First-principles data

Task: estimate the rev-vdW-DF2 result for CHC(O)CHCC(C)CC on Ru(10-11).
Answer: smallest bond length between C of the adsorbate and Ru of the surface 1.98 Å, smallest bond length between O of the adsorbate and Ru of the surface 2.10 Å, maximum C–C bond distance in the adsorbate 1.46 Å and d(C–O) in the adsorbate 1.37 Å